DFT results

[a mean-field microkinetic model on optB88-vdW//rev-vdW-DF2 (worse than guessing on published processes)] thermal ALD of Mo on Mo(110) from MoO2Cl2, then B2H6, doses: 10 Pa for 2 s then 100 Pa for 10 s, with 5 s purges (remark: this model missed its lab check; saturation is unsure, as dense layers rebuild the surface; no growth of Mo, with solid B favoured; that may be false, as this functional puts deposition too far uphill): net growth per cycle (GPC) of Mo at 200 °C = 0.00 atoms/nm², net growth per cycle (GPC) of Mo at 300 °C = 0.00 atoms/nm², net growth per cycle (GPC) of Mo at 400 °C = 0.00 atoms/nm²
[a mean-field microkinetic model on r²SCAN+rVV10//rev-vdW-DF2 (worse than guessing on published processes)] thermal ALD of MoSi2 on Si-terminated tetragonal MoSi2(112) from MoH2Cp2, then Si3H8, doses: 10 Pa for 2 s then 100 Pa for 10 s, with 5 s purges (remark: this model missed its lab check; growth from the precursor alone may be false; the model has no sink for the precursor's carbon, so any that stays limits growth; saturation is unsure, as dense layers rebuild the surface; no growth of MoSi2, with solid SiC favoured; that may be false, as this functional puts deposition too far uphill; not yet steady): net growth per cycle (GPC) of Mo at 300 °C = 0.00 atoms/nm², net growth per cycle (GPC) of Si at 300 °C = 0.00 atoms/nm²
[a mean-field microkinetic model on RPBE//rev-vdW-DF2 (worse than guessing on published processes)] thermal ALD of Mo3Si on Si-terminated Mo3Si(110) from MoCl4, then SiH4, then H2, doses: 10 Pa for 2 s then 100 Pa for 10 s then 100 Pa for 10 s, with 5 s purges (remark: this model missed its lab check; some by-products' volatility is assumed; no growth of Mo3Si; that may be false, as this functional puts deposition too far uphill): net growth per cycle (GPC) of Mo at 100 °C = 0.094 atoms/nm², net growth per cycle (GPC) of Si at 100 °C = 0.19 atoms/nm²